Computed values

ωB97X-D3(BJ) predicts that gaseous Ru(CO)4(OH2)⁺ (doublet, cation of: aquatetracarbonylruthenium) has a Hirshfeld spin population on the aqua ligand of 0.02.